Computed values

MoScO2 (C2/c) / r²SCAN+U+rVV10 / density 5.18 g/cm³ / energy above competing phases 272 meV/atom
V3Ni (Pm-3n) / r²SCAN+rVV10 / density 7.09 g/cm³ / energy above competing phases -40 meV/atom / cohesive energy 5.10 eV/atom / states at Fermi level 0.98 per eV per atom